Calculated properties

Calculations on layer-ordered wurtzite AlN with In on 25% of cation sites, all in every second (0001) cation layer (fully relaxed Al$_{36}$In$_{12}$N$_{48}$ supercell) with DFT-r2SCAN (remark: the same calculation in r2SCAN+rVV10 missed its lab check) yield an ε$_{∞}$ perpendicular to c of 4.77 and a high-frequency dielectric constant parallel to the c axis of 5.01.

Calculations on Zn-Zr co-doped wurtzite Al$_{0.75}$Sc$_{0.25}$N with 4.17% Zn and 4.17% Zr on the cation sites (relaxed lattice parameters and positions (zero stress), one Al$_{32}$Sc$_{12}$Zr$_{2}$Zn$_{2}$N$_{48}$ SQS, no configurational averaging) with DFT-PBEsol (remark: the same calculation in r2SCAN+rVV10 missed its lab check) yield an ε$_{∞}$ perpendicular to c of 5.48 and a high-frequency dielectric constant parallel to the c axis of 5.79.

Calculations on Zn-Zr co-doped wurtzite GaN with 8.33% Zn and 8.33% Zr on the cation sites (relaxed lattice parameters and positions (zero stress), one Ga$_{40}$Zn$_{4}$Zr$_{4}$N$_{48}$ SQS, no configurational averaging) with DFT (LDA) (remark: the same calculation in r2SCAN+rVV10 missed its lab check) yield an ε$_{∞}$ perpendicular to c of 6.11 and a high-frequency dielectric constant parallel to the c axis of 6.37.

With DFT-HSE06, we obtain for wurtzite ZnO with Hf on 2.08% of the cation sites and compensating vacancies on 2.08% of the cation sites (stress-free, one quasi-random Zn46HfO48 cell) (remark: the same calculation in r2SCAN+rVV10 missed its lab check) an ε$_{∞}$ perpendicular to c of 3.69 and a high-frequency dielectric constant parallel to the c axis of 3.75.

Calculations on wurtzite-type Ga$_{0.75}$Sc$_{0.25}$N with lanthanum substituted on 8.33% of the cation sites (relaxed lattice parameters and positions (zero stress), one Ga$_{32}$Sc$_{12}$La$_{4}$N$_{48}$ SQS, no configurational averaging) with DFT-HSE06 (remark: the same calculation in r2SCAN+rVV10 missed its lab check) yield an ε$_{∞}$ perpendicular to c of 5.61 and a high-frequency dielectric constant parallel to the c axis of 5.70.

Calculations on wurtzite-type GaN with gadolinium substituted on 16.7% of the cation sites ((0001) epitaxial film, -2% biaxial strain, alloy modeled by one Ga$_{40}$Gd$_{8}$N$_{48}$ SQS) with DFT (LDA) (remark: the same calculation in r2SCAN+rVV10 missed its lab check) yield an ε$_{∞}$ perpendicular to c of 6.17 and a high-frequency dielectric constant parallel to the c axis of 6.39.

Calculations on wurtzite-type ZnO with cadmium substituted on 25% of the cation sites ((0001) epitaxial film, +3% biaxial strain, alloy modeled by one Zn$_{36}$Cd$_{12}$O$_{48}$ SQS) with DFT-r2SCAN (remark: the same calculation in r2SCAN+rVV10 missed its lab check) yield an ε$_{∞}$ perpendicular to c of 4.98 and a high-frequency dielectric constant parallel to the c axis of 4.87.

Calculations on wurtzite-type Al$_{0.75}$Sc$_{0.25}$N with boron substituted on 8.33% of the cation sites ((0001) epitaxial film, +2% biaxial strain, alloy modeled by one Al$_{32}$Sc$_{12}$B$_{4}$N$_{48}$ SQS) with r2SCAN+rVV10 (remark: this method missed its lab check) yield an ε$_{∞}$ perpendicular to c of 4.92 and a high-frequency dielectric constant parallel to the c axis of 5.12.

With r2SCAN+rVV10, we obtain for wurtzite AlN with Ca on 4.17% of the cation sites and Ta on 2.08% of the cation sites (stress-free, one quasi-random Al45Ca2TaN48 cell) (remark: this method missed its lab check) an ε$_{∞}$ perpendicular to c of 4.36 and a high-frequency dielectric constant parallel to the c axis of 4.57.

Calculations on wurtzite GaN with Gd on 8.33% of the cation sites ((0001) film at -3% biaxial strain, one quasi-random Ga44Gd4N48 cell) with DFT-PBEsol (remark: the same calculation in r2SCAN+rVV10 missed its lab check) yield an ε$_{∞}$ perpendicular to c of 5.97 and a high-frequency dielectric constant parallel to the c axis of 6.35.

Calculations on wurtzite GaN with Mg on 8.33% of the cation sites and Ge on 8.33% of the cation sites (stress-free, one quasi-random Ga40Mg4Ge4N48 cell) with DFT-PBEsol (remark: the same calculation in r2SCAN+rVV10 missed its lab check) yield an ε$_{∞}$ perpendicular to c of 5.84 and a high-frequency dielectric constant parallel to the c axis of 6.03.

With DFT-PBEsol, we obtain for wurtzite-type Ga$_{0.75}$Sc$_{0.25}$N with aluminum substituted on 8.33% of the cation sites (relaxed lattice parameters and positions (zero stress), one Ga$_{32}$Sc$_{12}$Al$_{4}$N$_{48}$ SQS, no configurational averaging) (remark: the same calculation in r2SCAN+rVV10 missed its lab check) an ε$_{∞}$ perpendicular to c of 6.03 and a high-frequency dielectric constant parallel to the c axis of 6.23.

With DFT-PBEsol, we obtain for Mg-W co-doped wurtzite GaN with 25% Mg and 8.33% W on the cation sites (relaxed lattice parameters and positions (zero stress), one Ga$_{32}$Mg$_{12}$W$_{4}$N$_{48}$ SQS, no configurational averaging) (remark: the same calculation in r2SCAN+rVV10 missed its lab check) an ε$_{∞}$ perpendicular to c of 6.43 and a high-frequency dielectric constant parallel to the c axis of 6.66.

With r2SCAN+rVV10, we obtain for wurtzite-type GaN with scandium substituted on 25% of the cation sites ((0001) epitaxial film, +3% biaxial strain, alloy modeled by one Ga$_{36}$Sc$_{12}$N$_{48}$ SQS) (remark: this method missed its lab check) an ε$_{∞}$ perpendicular to c of 5.87 and a high-frequency dielectric constant parallel to the c axis of 5.95.

Calculations on wurtzite-type Al$_{0.83}$Sc$_{0.17}$N with gallium substituted on 33.3% of the cation sites (relaxed lattice parameters and positions (zero stress), one Al$_{24}$Ga$_{16}$Sc$_{8}$N$_{48}$ SQS, no configurational averaging) with r2SCAN+rVV10 (remark: this method missed its lab check) yield an ε$_{∞}$ perpendicular to c of 4.97 and a high-frequency dielectric constant parallel to the c axis of 5.15.

Calculations on wurtzite-type AlN with scandium substituted on 8.33% of the cation sites ((0001) epitaxial film, -1% biaxial strain, alloy modeled by one Al$_{44}$Sc$_{4}$N$_{48}$ SQS) with DFT-r2SCAN (remark: the same calculation in r2SCAN+rVV10 missed its lab check) yield an ε$_{∞}$ perpendicular to c of 4.36 and a high-frequency dielectric constant parallel to the c axis of 4.57.

Calculations on wurtzite-type ZnO with beryllium substituted on 25% of the cation sites ((0001) epitaxial film, -1% biaxial strain, alloy modeled by one Zn$_{36}$Be$_{12}$O$_{48}$ SQS) with DFT (LDA) (remark: the same calculation in r2SCAN+rVV10 missed its lab check) yield an ε$_{∞}$ perpendicular to c of 4.19 and a high-frequency dielectric constant parallel to the c axis of 4.32.

With DFT-PBEsol, we obtain for w-Al$_{0.67}$Sc$_{0.33}$N with 12.5% Si and 4.17% compensating vacancies on the cation sublattice (relaxed lattice parameters and positions (zero stress), one Al$_{24}$Sc$_{16}$Si$_{6}$N$_{48}$ SQS, no configurational averaging) (remark: the same calculation in r2SCAN+rVV10 missed its lab check) an ε$_{∞}$ perpendicular to c of 5.46 and a high-frequency dielectric constant parallel to the c axis of 5.69.

Calculations on wurtzite-type ZnO with calcium substituted on 25% of the cation sites (relaxed lattice parameters and positions (zero stress), one Zn$_{36}$Ca$_{12}$O$_{48}$ SQS, no configurational averaging) with r2SCAN+rVV10 (remark: this method missed its lab check) yield an ε$_{∞}$ perpendicular to c of 3.94 and a high-frequency dielectric constant parallel to the c axis of 3.95.

Calculations on Li-Si co-doped wurtzite AlN with 8.33% Li and 16.7% Si on the cation sites (relaxed lattice parameters and positions (zero stress), one Al$_{36}$Si$_{8}$Li$_{4}$N$_{48}$ SQS, no configurational averaging) with DFT-PBEsol (remark: the same calculation in r2SCAN+rVV10 missed its lab check) yield an ε$_{∞}$ perpendicular to c of 4.59 and a high-frequency dielectric constant parallel to the c axis of 4.79.

With DFT-PBEsol, we obtain for Zn-Ti co-doped wurtzite AlN with 12.5% Zn and 12.5% Ti on the cation sites (relaxed lattice parameters and positions (zero stress), one Al$_{36}$Zn$_{6}$Ti$_{6}$N$_{48}$ SQS, no configurational averaging) (remark: the same calculation in r2SCAN+rVV10 missed its lab check) an ε$_{∞}$ perpendicular to c of 5.45 and a high-frequency dielectric constant parallel to the c axis of 5.92.

With DFT-r2SCAN, we obtain for wurtzite-type AlN with erbium substituted on 50% of the cation sites (relaxed lattice parameters and positions (zero stress), one Al$_{24}$Er$_{24}$N$_{48}$ SQS, no configurational averaging) (remark: the same calculation in r2SCAN+rVV10 missed its lab check) an ε$_{∞}$ perpendicular to c of 5.40 and a high-frequency dielectric constant parallel to the c axis of 5.58.

Calculations on wurtzite GaN with Lu on 4.17% of the cation sites (stress-free, one quasi-random Ga46Lu2N48 cell) with DFT-HSE06 (remark: the same calculation in r2SCAN+rVV10 missed its lab check) yield an ε$_{∞}$ perpendicular to c of 5.14 and a high-frequency dielectric constant parallel to the c axis of 5.28.

Calculations on wurtzite AlN with Ca on 16.7% of the cation sites and Ti on 16.7% of the cation sites ((0001) film at -2% biaxial strain, one quasi-random Al32Ca8Ti8N48 cell) with r2SCAN+rVV10 (remark: this method missed its lab check) yield an ε$_{∞}$ perpendicular to c of 5.15 and a high-frequency dielectric constant parallel to the c axis of 5.35.